With r2SCAN+rVV10//rev-vdW-DF2, we obtain for surface-bound Ta(CH3O)4 on silicon-terminated TaSi2(10-12) (remark: the same calculation in rev-vdW-DF2 missed its lab check) a ΔE_form (ref. Ta(s), CH4(g), H2O(g), H2(g)) of -0.20 eV.
With r2SCAN+rVV10//rev-vdW-DF2, we obtain for the reaction 4 Zn(C2H5)2(g) + 2 MoOCl3(g) → Mo(s) + MoO2Cl2(g) + 4 Zn(C2H5)Cl(g) + 4 C2H4(g) + 2 H2(g) (remark: this method missed its lab check, putting depositions too far uphill) an E_elec(products) − E_elec(reactants) of 0.35 eV, a Gibbs free energy change at 200 °C for gaseous reactants and products each at 1 bar of -3.13 eV, a Gibbs free energy change at 300 °C for gaseous reactants and products each at 1 bar of -3.74 eV and a Gibbs free energy change at 400 °C for gaseous reactants and products each at 1 bar of -4.34 eV.
With transition-state theory on optB88-vdW//r2SCAN+rVV10 (no better than guessing on published processes), we obtain for the initial uptake of RuO4 after the inhibitor CF3COOH (100 Pa; a full layer wherever it stays) on pristine TiN(100) against an amorphous SiO2 surface carrying 4.1 OH groups per nm² (under 10 Pa of precursor) (remark: r2SCAN+rVV10 missed its lab check on sticking probabilities; first steps on ideal surfaces, not a film's selectivity; one patch of a glass that a learned potential made; the limits are for a further step that takes 1 s or no time; the slab has a lower form; this approach missed its lab check on selectivity; uptake on TiN(100) is rough) a lower bound on log10 of the TiN(100):SiO2 uptake-rate ratio at 150 °C of -16.8 and an upper limit of lg(R_TiN(100)/R_SiO2) at T = 150 °C of -4.7.
With rev-vdW-DF2, we obtain for adsorbed SiH4 on bare Pt(111) (coverage 0.94 per nm², reacted: split into SiH (on Pt) and 3 × H (on Pt), 3 Si-H bonds opened) a shortest Si-Pt bond length between adsorbate and surface of 2.29 Å.
Calculations on an In atom (bonded to 6 O; 3.64 Å from the defect) at an O vacancy (charge 0; the missing O was bonded to 1 In, 1 Ga and 1 Zn; nearest metals Ga at 1.7 Å, Zn at 1.8 Å, In at 2.4 Å, Zn at 3.2 Å and In at 3.4 Å) in amorphous InGaZnO4 with DFT (r2SCAN) (remark: such values missed their lab check, which had only other elements; a learned potential made the glass) yield a QCC C_Q for In-115 of -120 MHz and a quadrupolar asymmetry parameter ηQ of 0.39.
With r2SCAN+rVV10//rev-vdW-DF2, we obtain for surface-bound SiH on silicon-terminated Mo5Si3(110) (remark: the same calculation in rev-vdW-DF2 missed its lab check) an E_f (vs. SiH4(g), H2(g)) of -0.55 eV.
With r2SCAN ΔSCF on r2SCAN+rVV10 geometries, we obtain for a surface Al atom (bonded to 6 Ni and 4 Al, and to F of the adsorbate; 0.1 Å above the adsorbate-free surface's top heavy atom) beside reacted WF6 (split into F5W (on Al and Ni) and F (on Al)) on clean (110) surface of NiAl (adsorbed at a surface density of 1.08 × 10¹⁴ per cm²) (remark: its lab check passed, but had no case like this; its calibration, in a metal, may not carry over; other products may be lower) an Al 2p3/2 core-level binding energy relative to EF (calibrated against one experimental peak) of 72.85 eV.
Calculations on monoclinic Hf0.5Zr0.5O2 (P21/c) alloyed with Al and Ta at 12.5% and 12.5% of the metal sites, respectively (zero pressure, one Hf12Zr12Al4Ta4O64 SQS) with r2SCAN+rVV10 (remark: not checked against measurements) yield a shortest cell edge in the pseudocubic setting of 5.054 Å, an intermediate axis length of the pseudocubic unit cell of 5.081 Å and a longest edge of the pseudocubic cell of 5.287 Å.